Calculated properties

Crystal & Functional & Remark & Result \\
\hline
R-3m NaScO2(10-11) on Pnma YCuS2(100), fit 2 & r2SCAN+rVV10 with HSE06 band edges & - & valence band offset ΔE$_v$ (positive if lower in YCuS$_2$) -1.93 eV; conduction band offset ΔE$_c$ (positive if lower in YCuS$_2$) 1.20 eV \\
I4/mcm KN3(100) on P-31m InSiTe3(0001) & r2SCAN+rVV10 & - & W$_{sep}$ 0.220 J m-2; shortest distance across the interface 3.36 Å; interface dipole potential step ΔV -0.164 eV \\
InN (10$\bar{1}$0)/La$_4$Ti$_3$O$_{12}$ (10$\bar{1}$4) heterointerface & r2SCAN+rVV10 with HSE06 band edges & - & valence band offset ΔE$_v$ (positive if lower in La$_4$Ti$_3$O$_{12}$) 1.67 eV; conduction band offset ΔE$_c$ (positive if lower in La$_4$Ti$_3$O$_{12}$) -2.14 eV \\
Xe (110)/ScVO$_4$ (100) heterointerface & r2SCAN+rVV10 with HSE06 band edges & - & valence band offset ΔE$_v$ (positive if lower in ScVO$_4$) 0.288 eV; conduction band offset ΔE$_c$ (positive if lower in ScVO$_4$) 3.12 eV \\
ferroelectric orthorhombic ZrO$_2$ (100) covered by InTe (100) & r2SCAN+rVV10 with HSE06 band edges & this method failed a lab check: a barrier's change between two metals on one substrate & barrier height Φ$_{Bn}$ 1.75 eV; barrier height Φ$_{Bp}$ 3.75 eV \\
Al (110)/AgInTe$_2$ (110) stack & r2SCAN+rVV10 & - & shortest distance across the interface 2.68 Å; interface dipole potential step ΔV -0.537 eV \\
K (100)/SrHfO$_3$ (010) stack & r2SCAN+rVV10 & - & shortest distance across the interface 2.69 Å; interface dipole potential step ΔV 0.635 eV \\
AgAlO$_2$ (10$\bar{1}$0)/MgO (100) heterointerface & r2SCAN+rVV10 with HSE06 band edges & - & valence band offset ΔE$_v$ (positive if lower in MgO) -0.308 eV; conduction band offset ΔE$_c$ (positive if lower in MgO) -4.12 eV \\
Na$_2$HgO$_2$ (001)/MoSe$_2$ (0001) stack & r2SCAN+rVV10 & - & W$_{sep}$ 0.313 J m-2; shortest distance across the interface 3.04 Å; interface dipole potential step ΔV -0.638 eV \\
ScZr/amorphous HfO$_2$ gate stack & r2SCAN with HSE06 band edges & a learned potential made the glass; doubtful & barrier height Φ$_{Bp}$ 4.47 eV \\
P-3m1 La2O3(0001) on Fm-3m PbTe(111), fit 3 & r2SCAN+rVV10 with HSE06 band edges & - & valence band offset ΔE$_v$ (positive if lower in PbTe) -2.45 eV; conduction band offset ΔE$_c$ (positive if lower in PbTe) 2.44 eV \\
P42/mnm TaO2(110) on P43212 ZnP2(001) & r2SCAN+rVV10 & this method failed a lab check: work of separation & W$_{sep}$ 0.940 J m-2 \\